First-principles data

Within r2SCAN, with HSE06's ε∞, Gd2W3O12 (Pbcn) is found to have a highest vibration at Γ, with the longitudinal shift of 1013 cm⁻¹ and a width of negative permittivity between 770 and 1250 cm⁻¹ of 106.6 cm⁻¹. Y₃VO₆ (R-3, rhombohedral) was studied in r2SCAN+U, with HSE06's ε∞, where its highest vibration at Γ, with the longitudinal shift equals 665 cm⁻¹ and its width of negative permittivity between 770 and 1250 cm⁻¹ equals 0 cm⁻¹. natisite-type Li₂VSiO₅ was studied in r2SCAN+U, with HSE06's ε∞, where its highest vibration at Γ, with the longitudinal shift equals 1064 cm⁻¹ and its polar coupling factor 1/ε∞ − 1/ε0 equals 0.229. SrLaMgRuO₆ (Pc, monoclinic) was studied in r2SCAN, with HSE06's ε∞, where its highest vibration at Γ, with the longitudinal shift equals 741 cm⁻¹ and its static birefringence equals 0.286. SrFeSbO₅ (Pbam, orthorhombic) was studied in r2SCAN+U, with HSE06's ε∞, where its highest vibration at Γ, with the longitudinal shift equals 747 cm⁻¹ and its static birefringence equals 0.521. Within r2SCAN+U, with HSE06's ε∞, Fe3PaO8 (Cmmm) is found to have a highest vibration at Γ, with the longitudinal shift of 713 cm⁻¹ and a static birefringence of 1.108. FeVSbO₆ (P4₂nm, tetragonal) was studied in r2SCAN+U, with HSE06's ε∞, where its highest vibration at Γ, with the longitudinal shift equals 802 cm⁻¹ and its largest principal refractive index equals 2.41. Within r2SCAN+U, with HSE06's ε∞, Ca4MnO5 (I4/m) is found to have a highest vibration at Γ, with the longitudinal shift of 581 cm⁻¹ and a polar coupling factor 1/ε∞ − 1/ε0 of 0.255. Within r2SCAN+U, with HSE06's ε∞, V₃MoO₆ (R3, rhombohedral) is found to have a highest vibration at Γ, with the longitudinal shift of 691 cm⁻¹. Li₄Co₃Sn₃Nb₂O₁₆ (Cm, monoclinic) was studied in r2SCAN+U, with HSE06's ε∞, where its highest vibration at Γ, with the longitudinal shift equals 807 cm⁻¹. Within r2SCAN, with HSE06's ε∞, CaFe2O4-type BaGd₂O₄ is found to have a highest vibration at Γ, with the longitudinal shift of 571 cm⁻¹. Within r2SCAN+U, with HSE06's ε∞, orthorhombic CrVO4 (Cmcm) is found to have a highest vibration at Γ, with the longitudinal shift of 1017 cm⁻¹ and a largest principal refractive index of 2.17. Gd₂Mo₄O₁₅ (P-1, triclinic) was studied in r2SCAN+U, with HSE06's ε∞, where its highest vibration at Γ, with the longitudinal shift equals 1026 cm⁻¹ and its largest principal refractive index equals 1.95. Within r2SCAN, with HSE06's ε∞, Ba3NiO4 (R3c) is found to have a highest vibration at Γ, with the longitudinal shift of 627 cm⁻¹ and a static birefringence of 0.937. Within r2SCAN+U, with HSE06's ε∞, La₃SmCr₄O₁₂ (Pm, monoclinic) is found to have a highest vibration at Γ, with the longitudinal shift of 727 cm⁻¹. FeTi₂O₅ (Cmcm, orthorhombic) was studied in r2SCAN+U, with HSE06's ε∞, where its highest vibration at Γ, with the longitudinal shift equals 860 cm⁻¹.